r2SCAN gives a Zn substitutional on Ga (site 3 of 3) in orthorhombic Y<sub>2</sub>PdCu<sub>3</sub>Ga<sub>4</sub> (space group C222, no. 21) (1 in 12) a substitution energy of 0.64 eV. r2SCAN predicts that an Ag substitutional on Hg in hexagonal YHg<sub>3</sub> (space group P6<sub>3</sub>/mmc, no. 194) (1 in 18) has a substitution energy of 0.18 eV. r2SCAN gives the point defect Ga_In in tetragonal MnInCu2Se4 (space group I-42m, no. 121) (substituted fraction x = 1/4) a substitution energy of -0.03 eV. LDA predicts that an I substitutional on Te in monoclinic Sc<sub>4</sub>CuTe (space group P2<sub>1</sub>/m, no. 11) (1 in 4) (remark: doubtful: it includes the strain energy of another functional's geometry) has a substitution energy of 0.86 eV. vdW-DF predicts that an Ag substitutional on Si in trigonal TiSi<sub>2</sub> (titanium disilicide) (space group P3<sub>2</sub>12, no. 153) (1 in 18) (remark: doubtful: it includes the strain energy of another functional's geometry) has a substitution energy of 2.05 eV. PBEsol gives V substituting for Ti in NiAs-type TiSe (space group P63/mmc) (1 in 18) a substitution energy of 1.29 eV. PBEsol predicts that Pt substituting for Pd (site 1 of 4) in Ca2Pd9Bi (space group P4/mmm) (1 in 18) has a substitution energy of 0.25 eV. BEEF-vdW predicts that a Pb substitutional on Ag in tetragonal Co<sub>2</sub>AgS<sub>4</sub> (space group I4<sub>1</sub>/amd, no. 141) (1 in 4) has a substitution energy of -0.06 eV. vdW-DF3-opt1 predicts that a Br substitutional on Se in trigonal Hf<sub>6</sub>CoSe<sub>2</sub> (space group P31m, no. 157) (1 in 6) (remark: doubtful: it includes the strain energy of another functional's geometry) has a substitution energy of 1.90 eV. HSE06 gives Sn substituting for Ga (site 4 of 4) in In2Ga4P5Sb (space group Cm) (1 in 12) (remark: doubtful: it includes the strain energy of another functional's geometry) a substitution energy of 1.85 eV. BEEF-vdW predicts that C substituting for N (site 2 of 3) in In4N3P (space group Pm) (1 in 12) (remark: doubtful: it includes the strain energy of another functional's geometry) has a substitution energy of 2.17 eV. PET-OMat-S (machine-learned potential) gives a Ta substitutional on Ti in monoclinic ordered Zr<sub>0.5</sub>Ti<sub>0.5</sub>SiO<sub>4</sub> (space group Cm, no. 8) (1 in 4) a substitution energy of 0.65 eV. rVV10 gives a Sc substitutional on W (next to 2 S and 4 Se) in triclinic W<sub>3</sub>ReSSe<sub>7</sub> (space group P1, no. 1) (1 in 6) (remark: doubtful: the cell's symmetry or starting geometry may have kept it from a lower structure) a substitution energy of -1.23 eV. PET-OMat-S+D3(BJ) (machine-learned potential) predicts that an As substitutional on Se (site 3 of 7) in trigonal ordered In<sub>0.25</sub>Ga<sub>0.75</sub>Se<sub>0.875</sub>S<sub>0.125</sub> (space group P3m1, no. 156) (1 in 21) has a substitution energy of 1.30 eV. r2SCAN+SOC predicts that a Cd substitutional on Ti in rhombohedral Ti<sub>3</sub>AlC (space group R-3m, no. 166) (1 in 21) (remark: doubtful: it includes the strain energy of another functional's geometry) has a substitution energy of 2.79 eV. HSE06 predicts that a Nb substitutional on Ta in cubic Ta<sub>3</sub>Cu (space group Pm-3n, no. 223) (1 in 24) has a substitution energy of -0.13 eV. HSE06 predicts that Ga substituting for Zn in Ra2ZnTeO6 (space group Fm-3m) (1 in 4) (remark: doubtful: it includes the strain energy of another functional's geometry) has a substitution energy of 0.34 eV. LDA gives a Mg substitutional on Ag in orthorhombic NaAgO (space group Cmme, no. 67) (1 in 8) (remark: doubtful: it includes the strain energy of another functional's geometry) a substitution energy of -1.61 eV. r2SCAN-L predicts that an Al substitutional on Sn (4-fold site) in rhombohedral Pt<sub>2</sub>AgSn<sub>4</sub> (space group R-3m, no. 166) (1 in 16) (remark: doubtful: it includes the strain energy of another functional's geometry) has a substitution energy of -0.67 eV. r2SCAN gives Sb substituting for Ge in YGe (space group Pnma) (1 in 16) a substitution energy of 0.14 eV. PET-MAD-S 1.6 (machine-learned potential) gives a S substitutional on Te in orthorhombic Sc<sub>4</sub>As<sub>3</sub>Te (space group Cmmm, no. 65) (1 in 4) a substitution energy of -1.48 eV. PBEsol gives Zn substituting for Al (site 4 of 6) in Co7Al12 (space group P-1) (1 in 24) a substitution energy of 0.86 eV. r2SCAN gives a Te substitutional on As (site 7 of 7) in triclinic In<sub>5</sub>Ga<sub>2</sub>As<sub>7</sub> (space group P1, no. 1) (1 in 14) (remark: doubtful) a substitution energy of 0.58 eV. PBEsol gives a S substitutional on O (site 3 of 6) in monoclinic BaV<sub>3</sub>O<sub>8</sub> (space group P2<sub>1</sub>/m, no. 11) (1 in 32) a substitution energy of 3.71 eV.